Within r2SCAN, B4NbSc (Immm) is found to have an average net Bader charge per Sc atom of 1.55 e, an average net Bader charge per Nb atom of 1.40 e and an average net Bader charge per B atom of -0.74 e.

Within r2SCAN+SOC, B2O6Sr3 (C2/m) is found to have a spin-splitting energy ΔE (VB) of 0.00 meV, an α (VB spin splitting) of 0.00 eV Å, a SOC-induced conduction-band spin splitting of 0.00 meV and a SOC-induced spin-splitting parameter α (conduction band) of 0.00 eV Å.

Ga2Se5 (I4/m) was studied in r2SCAN+rVV10, where its single-crystal elastic constant C11 equals 64.4 GPa, its single-crystal elastic constant C12 equals -3.0 GPa, its single-crystal elastic constant C13 equals 15.4 GPa, its single-crystal elastic constant C33 equals 103 GPa, its single-crystal elastic constant C44 equals 23.2 GPa and its single-crystal elastic constant C66 equals 24.3 GPa.

Within r2SCAN, Ca2Ga4InZn3 (P-4m2) is found to have a Zn 3d electron count per atom (filled states) of 9.9, a barycentre of the filled part of the Zn 3d band referenced to the Fermi energy of -7.59 eV, an In 5s electron count per atom (filled states) of 1.0, a barycentre of the filled part of the In 5s band referenced to the Fermi energy of -6.47 eV, an In 5p electron count per atom (filled states) of 2.5 and a barycentre of the filled part of the In 5p band referenced to the Fermi energy of -3.83 eV.

Fr2CoF6 (Fm-3m) was studied in r2SCAN+U, where its average net Bader charge per Fr atom equals 0.96 e, its average net Bader charge per Co atom equals 1.99 e and its average net Bader charge per F atom equals -0.65 e.

Within r2SCAN+rVV10, GeTe4Y5 (I4/m) is found to have a closest Y–Ge contact distance of 2.82 Å and a closest Y–Te contact distance of 3.06 Å.

FeMgZr2 (P4/mmm) was studied in r2SCAN, where its formation enthalpy equals 0.02 eV/atom.

BiSn4 (P21/c) was studied in r2SCAN+rVV10, where its bandgap calculated with spin–orbit coupling (SOC) equals 0.00 eV.

Cl6Ge2HgTl2 (P-1) was studied in r2SCAN+rVV10, where its Tl 6s electron count per atom (filled states) equals 1.9, its DOS-weighted average of E − E_VBM over occupied Tl 6s states equals -4.18 eV, its Tl 6p electron count per atom (filled states) equals 0.8, its Hg 5d electron count per atom (filled states) equals 10, its DOS-weighted average of E − E_VBM over occupied Hg 5d states equals -5.38 eV and its Ge 4s electron count per atom (filled states) equals 1.8.

triclinic BiO4Ta was studied in r2SCAN, where its me* at 5° from c equals 0.64 m_0, its effective mass of electrons at an angle of 17° to the normal of the (100) plane equals 3.0 m_0 and its effective mass of electrons at an angle of 19° to the crystallographic b axis equals 5.6 m_0.

Al3Mg3PtSn2 (P-62m) was studied in r2SCAN, where its reflection dip wavelength λ_dip equals 490 nm and its reflectance at the dip minimum equals 59 %.

Within r2SCAN, La3Pt8Ge (R3m) is found to have a DOS at the Fermi level of 0.46 per eV per atom.

Br6RbScY (P-31c) was studied in r2SCAN+rVV10, where its ab-plane hole mass equals 6.0 m_0 and its hole eff. mass (c direction) equals 23 m_0.

Within r2SCAN+rVV10, MnGeSe3 (P21/m) is found to have an atomic volume of 21.8 A^3/atom.

Within r2SCAN, Mg2Pt4Al3 (Cmce) is found to have a DOS at the Fermi level of 0.32 per eV per atom.

Within r2SCAN, CaCu2GeSe4 (I-42m) is found to have a me* (∥ ab) of 0.23 m_0 and an electron mass parallel to the c-axis of 0.17 m_0.